| Crystal | Symmetry | Case | Functional | Remark | Density of states within about 0.4 eV of the Fermi level [states/eV per atom] | Spin polarisation near the Fermi level [%] | Net spin moment of the cell [μB] | Largest spin moment on one atom [μB] |
|---|---|---|---|---|---|---|---|---|
| tetragonal BaCaMn$_2$O$_5$ | No. 123 | bismuth atom occupying a calcium lattice site, 1 out of 4 | WC | not the ground state | 0.247 | 50.07 | 32.76 | 3.430 |